First-principles data

Q: What does DFT (PBEsol) give for cubic Pt₇Cu in Fm-3m?
A: The electron-phonon coupling constant λ is 0.398 and the electronic mean free path at T = 300 K is 7.191 nm.

Q: What does LAK give for rhombohedral KMg₄Sb₃ in R-3m?
A: The calculated minimum direct band gap is 1.361 eV.

Task: estimate the DFT (r2SCAN) result for monoclinic ordered Cd₀.₂Hg₀.₂Zn₀.₆S₀.₆Te₀.₄ in Cm.
Answer: hole effective mass mh* harmonically averaged over directions 0.427 mₑ and energy of mixing ΔE_mix (reference states: Cd₂Zn₃S₃Te₂ and Hg₂Zn₃S₃Te₂, both in space group Cm) 1.066 meV atom⁻¹

Task: estimate the PET-OMat-S (machine-learned potential) result for WPd3 in P63/mmc.
Answer: Hill shear modulus 77.96 GPa, Young's modulus E in the Hill approximation 209.5 GPa, single-crystal elastic constant C11 340.1 GPa, single-crystal elastic constant C12 181.2 GPa, single-crystal elastic constant C13 147.6 GPa and single-crystal elastic constant C33 376.9 GPa

Task: estimate the WC result for trigonal Ni₉InSb₂ in P-3m1.
Answer: average volume per atom 13 Å3/atom

Task: estimate the DFT (r2SCAN) result for cubic Mo₃Ag in Pm-3n.
Answer: mean density of states in a window of roughly ±0.2 eV centred on EF 0.693 states/eV per atom

Q: What does hybrid DFT (HSE06) give for tetragonal CsCo₂P₂ in I4/mmm?
A: The calculated bandgap energy is 0.0 eV.

In experiments on SrO (rock salt, Fm-3m), the formation enthalpy is -141 kcal/mol.
Task: estimate the TM result for SrO in P63/mmc (started as P63/mmc).
Answer: ΔHf -2.7 eV per atom

Q: What does PET-OMAD-S (machine-learned potential) give for α′-Ag₃In in Pm-3m (+1% uniaxial strain along [111], other dimensions held)?
A: The lowest Γ-point phonon frequency excluding acoustic modes (imaginary reported as negative) is 88.79 cm⁻¹.

As measured, unstrained CdIn2O4 (spinel, Fd-3m) has a density of 6.92 g/cm³ (powder).
Task: estimate the DFT (r2SCAN) result for cubic spinel cadmium indate (+2% biaxial strain in the (110) plane).
Answer: D_calc 6.784 g cm⁻³, mean distance to the closest neighbouring atom 2.198 Å, distance from oxygen to the closest atom in its first coordination shell 2.189 Å, largest O–ligand distance in the first coordination shell 2.231 Å and strain component in the direction normal to (110) -1.883 %

Q: What does LAK give for tetragonal ordered HgS₀.₂₅Se₀.₅Te₀.₂₅ in I-42m (remark: doubtful: it includes the strain energy of another functional's geometry)?
A: The ΔHf is 0.0 eV per atom.

Task: estimate the DFT (r2SCAN) result for orthorhombic GaAl₃N₃P in Amm2.
Answer: lattice parameter a 3.292 Å, b 6.699 Å, cell length c 9.237 Å, D_calc 3.646 g cm⁻³, mean distance to the closest neighbouring atom 1.983 Å and distance from aluminum to the closest atom in its first coordination shell 1.936 Å

Q: What does HSE06+D3 give for Zr3SeS5 in R3 (+1% biaxial strain in the (0001) plane)?
A: The strain component in the direction normal to (0001) is -0.397 %.

Task: estimate the TM result for tetragonal Ti₂Ag in I4/mmm (-1% uniaxial strain along [001]).
Answer: average volume per atom 17 Å3/atom

Q: What does DFT (PBEsol) give for rhombohedral MoAl₄ in R-3m?
A: The mean density of states in a window of roughly ±0.2 eV centred on EF is 0.444 states/eV per atom, the Drude plasma energy ħω_p averaged over directions is 6.495 eV, the intraband plasma frequency ωp (E ∥ ab) is 7.135 eV, the Drude ħω_p (c-axis component) is 4.974 eV, the ρ × λ (directional average) is 9.739 10⁻¹⁶ Ω m² and the basal-plane ρλ is 8.335 10⁻¹⁶ Ω m².

Q: What does PBEsol+DMFT give for ilmenite-type lithium niobate in R-3 (-0.5% biaxial strain in the (0001) plane)?
A: The largest long-lived d-shell local moment in the paramagnetic state is 0.037 μB and the largest instantaneous d-electron local moment is 1.367 μB.